With transition-state theory on rev-vdW-DF2//r2SCAN+rVV10, we obtain for the reaction O-H* + Ru(dmpd)2 → O-Ru(dmpd)* + Hdmpd (Ru(dmpd)2 = bis(2,4-dimethylpentadienyl)ruthenium) on methylated a-SiO$_{2}$ slab modeling SiOCH, bearing 2.8 Si-CH$_{3}$ groups and 1.4 OH groups per nm² (10 Pa gas pressure, 1.45 nm² cell) (remark: not checked against measurements; one patch of a glass that a learned potential made; the slab may have a lower form) a Arrhenius activation energy of desorption of the gaseous product (250 °C) of 1.34 eV and a log10 of the rate constant of desorption of the gaseous product in s⁻¹ (250 °C) of 6.9.